Calculated properties

NaMg4V3O12 (I-42d) by r2SCAN meta-GGA → ε<sub>∞</sub> 3.46, lowest optical phonon frequency 117 cm^-1, highest zone-centre vibrational frequency including the LO shift 937 cm^-1, reciprocal effective permittivity for polarons (1/ε∞ − 1/ε0) 0.175
BaSr<sub>3</sub>Mn<sub>4</sub>O<sub>12</sub> (P-3m1) by HSE06, on the structure from r2SCAN+U → ε<sub>∞</sub> 5.35
Sm4Si2O7Se3 (I41/amd) by r2SCANh → ε<sub>∞</sub> 5.04, lowest optical phonon frequency at Γ 27 cm^-1, highest zone-centre vibrational frequency including the LO shift 1034 cm^-1
sodium ditungstate (Cmc2<sub>1</sub>) by r2SCAN meta-GGA → ε<sub>∞</sub> 4.31, lowest optical phonon frequency at Γ 30 cm^-1, highest zone-centre vibrational frequency including the LO shift 973 cm^-1, mean polar phonon frequency 75 cm^-1
sodium disilicate (I4<sub>1</sub>) by r2SCAN meta-GGA → ε<sub>∞</sub> 2.23, lowest optical phonon frequency 69 cm^-1, highest zone-centre vibrational frequency including the LO shift 1132 cm^-1, reciprocal effective permittivity for polarons (1/ε∞ − 1/ε0) 0.243
Rb<sub>3</sub>MgTiBr<sub>9</sub> (P6<sub>3</sub>22) by r2SCAN meta-GGA → ε<sub>∞</sub> 3.43, lowest optical phonon frequency at Γ -11 cm^-1, highest zone-centre vibrational frequency including the LO shift 333 cm^-1
Sr<sub>3</sub>CaB<sub>8</sub>O<sub>16</sub> (P2) by r2SCAN meta-GGA → ε<sub>∞</sub> 2.66, lowest optical phonon frequency at Γ 56 cm^-1, highest zone-centre vibrational frequency including the LO shift 1598 cm^-1
BaMgO<sub>2</sub> (P3<sub>1</sub>21) by r2SCAN meta-GGA → ε<sub>∞</sub> 3.40, lowest optical phonon frequency at Γ 85 cm^-1, highest zone-centre vibrational frequency including the LO shift 669 cm^-1, mean polar phonon frequency 183 cm^-1
Al<sub>2</sub>TaO<sub>4</sub>N (Pnma) by r2SCAN meta-GGA → ε<sub>∞</sub> 4.22, lowest optical phonon frequency at Γ 76 cm^-1, highest zone-centre vibrational frequency including the LO shift 961 cm^-1
calcite-type aluminum orthoborate (R-3c) by PBE0 → ε<sub>∞</sub> 3.00, lowest optical phonon frequency at Γ 319 cm^-1, highest zone-centre vibrational frequency including the LO shift 1472 cm^-1
Ti2Ta3V3O16 (P-1) by HSE06, on the structure from r2SCAN → ε<sub>∞</sub> 5.42
BeGaAsTe (P3m1) by r2SCAN meta-GGA → ε<sub>∞</sub> 8.94